Computed values

[MVS] La2OS2 (Cmc21): CBM effective mass = 0.66 m0
[DFT-r2SCAN] Bi2RhY (P4/nmm), (100) slab, thickness t = 9.0 Å: surface energy per unit area = 0.65 J/m²
[BEEF-vdW] Au3La3Mg2Sn (Amm2), (010) slab, thickness t = 19.6 Å: electronic DOS in a window of about ±0.2 eV centered on the Fermi energy = 0.773 states/eV per atom
[r²SCAN-L] CuBiHfS4 (Imma), neutral Hf-on-Bi antisite, 28-atom cell, from the pure elements (remark: doubtful: it includes the strain energy of another functional's geometry): defect formation energy = -3.43 eV
[DFT-PBEsol] Pd3Ta (P63/mmc), (10-11) slab, thickness t = 13.2 Å: surface energy per unit area = 2.30 J/m²
[DFT-PBEsol] NbRhNi (Amm2): bulk modulus = 237 GPa
[MACE-MPA-0 (machine-learned potential)] Cs2ZrO3 (Cmcm), neutral H interstitial, 36-atom cell, from the pure elements: defect formation energy = 0.71 eV
[DFT-r2SCAN] Ba2InSr (I-4), (110) slab, thickness t = 10.0 Å: electronic DOS in a window of about ±0.2 eV centered on the Fermi energy = 1.205 states/eV per atom
[DFT-HSE06] AlFrPo2 (C2/c): shortest interatomic distance d_min = 2.719 Å
[DFT-HSE06] C8Si5Ta3 (P3m1), niobium replacing tantalum (Nb_Ta) (site 1 of 3), 11.1% Nb doping: electronic DOS in a window of about ±0.4 eV centered on the Fermi energy = 0.216 states/eV per atom
[DFT-r2SCAN] A15 Mo3Ge (Pm-3n), V substituting for Mo, 1 in 24: unit-cell edge length a = 4.926 Å, average bond length at the dopant site (14 nearest neighbors) = 2.846 Å, change in cell volume per atom = -0.542 %
[MACE-MPA-0 (machine-learned potential)] Ba2SrAg12 (Fmmm): Voigt–Reuss–Hill shear modulus = 7.66 GPa, E_Hill = 21.63 GPa, maximum zone-centre phonon frequency ω_max of the modelled cell = 162.7 cm-1, ΔH_mix relative to SrAg4 (I4/mmm) and BaAg4 (I4/mmm) = 3.576 meV per atom, Poisson's ratio ν_H in the Hill approximation = 0.411, longitudinal sound velocity v_l (polycrystalline) = 2.655 km s⁻¹
[DFT-r2SCAN] Hf2PdAu3 (P4mm): electronic DOS in a window of about ±0.2 eV centered on the Fermi energy = 0.251 states/eV per atom
[DFT-r2SCAN] Al5CoY (P4/mmm), zinc replacing aluminum (Zn_Al) (12-fold site), sublattice concentration 1/20 (remark: doubtful: the k-mesh, or the interpolation on it, may be too coarse): electronic DOS in a window of about ±0.4 eV centered on the Fermi energy = 0.275 states/eV per atom
[DFT-PBEsol] O8Si3Sn (P-4m2): formation energy from the elements = -2.44 eV per atom
[DFT-PBEsol] Ca4MgSr (P4/mmm), (110) slab, thickness t = 8.5 Å: electron work function = 2.83 eV
[DFT-PBEsol] C3Zr4 (Cmmm): cell volume per atom = 14.5 Å³ per atom
[DFT-r2SCAN] Cu2Ga3In3P4S4 (I222): formation energy from the elements = -0.54 eV per atom
[vdW-DF-C09] Mn2Si2Y (I4/mmm), (100) slab, thickness t = 7.7 Å (remark: doubtful: it includes the strain energy of another functional's geometry): surface energy per unit area = 2.55 J/m²
[DFT-HSE06] BaPtBi3 (Pmn21), (010) surface, 6.5 Å film (remark: doubtful: it includes the strain energy of another functional's geometry): surface energy per unit area = 0.28 J/m²
[DFT-r2SCAN] Cs4F3H (Pm-3m): unit-cell edge length a = 6.066 Å
[r²SCAN+SOC] Sc3Zr (C2/m), Ti substituting for Sc (site 1 of 3), 1 in 24: electronic DOS in a window of about ±0.4 eV centered on the Fermi energy = 1.468 states/eV per atom
[DFT-PBEsol] AuPt4, thin (101)-oriented layer, ~10 Å thick ({531} of the parent cubic lattice), outermost Pt replaced by Pd: mean distance to the closest neighbouring atom = 2.669 Å, separation of the outermost nuclei along the surface normal = 8.947 Å, shortest interatomic distance between a substituted site and the remainder of the film = 2.635 Å
[DFT-r2SCAN] AsCoPd5 (P4/mmm), neutral native arsenic interstitial (As_i), pure-element reservoirs, 28-atom supercell: defect formation energy = 0.71 eV